Simulation summary

- Cr5Co7Ga4 (space group P-43m), double counting: fixed, kelvin: 600: PBEsol+DMFT at 600 K with a fixed double counting, paramagnetic band gap of the paramagnetic state from DMFT 0.0 eV, m*/m_band (DMFT) 2.90, DMFT electronic specific heat coefficient per formula unit 300.6 mJ/(mol K²), local magnetic moment at long times in dynamical mean-field theory 1.90 μB, DMFT instantaneous local magnetic moment 2.69 μB
- Nb₅S₂ (space group I4/mmm): r²SCAN+DMFT at 600 K with a fixed double counting, paramagnetic band gap of the paramagnetic state from DMFT 0.0 eV, m*/m_band (DMFT) 1.09, DMFT electronic specific heat coefficient per formula unit 14.0 mJ/(mol K²), largest unscreened (instantaneous) local moment along one axis within DMFT 1.71 μB, largest screened local moment along one axis from paramagnetic DMFT 0.09 μB